Simulation summary

DD-PBE0 on HSE06 geometries predicts that the C_i defect in Si-I (charge +1, spin 1/2, about C2v symmetry, nucleus: Si with 4 Si at 2.29 to 2.36 Å, 3.39 Å from the atom with the most spin, mean of 2 alike) has a net unpaired spin inside the atomic Voronoi polyhedron of 0.037 electrons.